Simulation summary

Within r²SCAN+D4+SOC, the (010) facet of monoclinic Hg3Se2Te [Cc] (film thickness 20.0 Å) (remark: doubtful: it includes the strain energy of another functional's geometry) is found to have a surface energy of 0.25 J m⁻².
Within vdW-DF-cx, the (001) facet of tetragonal HfTaSi [I4/mmm] (film thickness 7.2 Å) is found to have an electron work function of 3.48 eV.
Within DFT (LDA), rhombohedral Pb2In3GaO8 [R-3m] (remark: doubtful: it includes the strain energy of another functional's geometry) is found to have an excess enthalpy over a mechanical mixture of Fd-3m PbIn2O4 and Fd-3m PbGa2O4 of -11.26 meV per atom.
The (001) facet of orthorhombic MgPd2As [Pnma] (film thickness 5.6 Å) was studied in DFT-HSE06, where its electron work function equals 4.55 eV.
Within DFT-r2SCAN, a germanium-for-indium substitution in tetragonal MgLaZn2In [I-4m2] (1/5 substitution) is found to have a substitution energy E_sub of -0.02 eV.
Within DFT-PBEsol, a neutral Pt vacancy in RuPt [P4/nmm] (36-atom cell, Ru-rich) (remark: doubtful) is found to have a defect formation energy of 1.72 eV.
A thin (100)-oriented layer of LaIrGeN (~10 Å thick, indexed on the ordered crystal's axes) was studied in DFT-PBEsol, where its electron work function equals 3.42 eV.
Within DFT-HSE06, a neutral tellurium-on-cadmium antisite defect (site 3 of 3) in trigonal Cd5ZnSe5Te [P3] (supercell of 36 atoms) is found to have a calculated largest spacing between adjacent energy levels near the Fermi level of 1.263 eV and a calculated HOMO-LUMO energy gap ΔEHL of 1.263 eV.
Within DFT-HSE06, As substituting for Se (next to 3 Sb) in Ge2Sb4Se3Te5 [Cm] (1 in 9) (remark: doubtful: it includes the strain energy of another functional's geometry) is found to have a substitution energy E_sub of 0.62 eV.
Within DFT-r2SCAN, Ni4Cu3Al [I4/mmm] is found to have a lattice parameter a of 3.636 Å, a lattice constant c of 13.37 Å, a ρ of 8.498 g cm⁻³, a mean NN distance of 2.468 Å and a shortest nearest-neighbor distance of 2.468 Å.
Within DFT-r2SCAN, a neutral zinc-site vacancy (8-fold site) in tetragonal Zr5RhZn4 [P4/mmm] (supercell of 40 atoms) is found to have an electronic density of states near the Fermi level (within about 0.4 eV) of 0.614 states/eV per atom.
The (110) facet of tetragonal CoNi5Cu4 [P4/mmm] (film thickness 3.5 Å) was studied in DFT-PBEsol, where its electronic density of states near the Fermi level (within about 0.2 eV) equals 1.495 states/eV per atom and its maximum site-projected spin moment equals 1.907 μB.
Within DFT-r2SCAN, the (110) facet of tetragonal Ti2Pd2GaBi [I-42d] (film thickness 8.6 Å) is found to have a mean NN distance of 2.533 Å, a geometric slab thickness excluding atomic radii of 7.290 Å and a shortest nearest-neighbor distance of 2.450 Å.
hexagonal Li2Ba2PSb [P-6m2] was studied in DFT-PBEsol, where its volume equals 27.9 A^3/atom.
Within DFT-r2SCAN, triclinic CaLa2RhS2O4 [P-1] (remark: doubtful: the cell and its end members may not have kept one structure) is found to have an excess enthalpy over a mechanical mixture of R-3 CaLa2RhO6 and R-3 CaLa2RhS6 of 16.55 meV per atom.
An indium-for-cadmium substitution in tetragonal Ba2CdH6 [I4/mmm] (1/5 substitution) was studied in DFT-r2SCAN, where its substitution energy E_sub equals 1.09 eV.